First-principles data

formula	functional	remark	thermochemical threshold energy at 0 K [eV]
appearance of F⁺ from gaseous GaFI2 under electron impact (co-products: GaI2 + 2 e⁻)	B2GP-PLYP-D3(BJ)//ωB97X-D3(BJ)	not checked against measurements	22.40
gas-phase dissociative ionization e⁻ + InMe2(O2CH) → InMe2⁺ + O2CH + 2 e⁻	B2GP-PLYP-D3(BJ)//ωB97X-D3(BJ)	not checked against measurements	10.61